{"compound": "Be5Zr", "space_group": "P6/mmm", "method": "hybrid DFT (HSE06)", "E_f [eV/atom]": -0.27}
{"compound": "rhombohedral NaAsTe2", "space_group": "R-3m", "method": "vdW-DF-cx", "K_0 [GPa]": 30}
{"compound": "La2CdCu", "space_group": "Pm", "system": "on the lattice of La2AuCu", "method": "DFT (LDA)", "DOS within ~0.2 eV of E_F [states/eV per atom]": 1.012, "average electron speed at the Fermi level [10⁵ m/s]": 2.580}
{"compound": "monoclinic GeSnS2Se2", "space_group": "Cm", "system": "on the lattice of ZrSnS2Se2", "method": "r2SCAN+D3(BJ)", "lowest ω_opt(Γ) (< 0 if imaginary) [cm-1]": 77.07}